Calculated properties

C15 MgCu$_2$ by rVV10 -> isotropic shear modulus 35.6 GPa, Young's modulus (isotropic average) 94.5 GPa, ν$_{iso}$ 0.326, second-order elastic constant C$_{11}$ 126 GPa, second-order elastic constant C$_{12}$ 72.8 GPa, second-order elastic constant C$_{13}$ 72.8 GPa [experiment: shear modulus = 36 GPa (Voigt average from measured stiffnesses), C11 = 125 GPa, C12 = 71.7 GPa]
body-centered cubic Li by vdW-DF3-opt2 -> isotropic shear modulus 4.40 GPa, Young's modulus (isotropic average) 12.0 GPa, ν$_{iso}$ 0.358, second-order elastic constant C$_{11}$ 15.0 GPa, second-order elastic constant C$_{12}$ 13.6 GPa, second-order elastic constant C$_{13}$ 13.6 GPa [experiment: shear modulus = 4.2 GPa (β (bcc, A2)), Young's modulus = 11 GPa (bcc, 298 K), Poisson's ratio = 0.359 (bcc), C11 = 13.5 GPa (cubic, single crystal, 298 K, adiabatic), C12 = 11.4 GPa (single crystal, 298 K, adiabatic)]